At the LDA level, LiNbO3-type MgTiO3 (R3c) (-1.5% uniaxial strain along [0001], other dimensions held) shows a computed band gap of 3.4 eV. When unstrained MgTiO3 (geikielite, R-3) is measured, the band gap is 3.7 eV.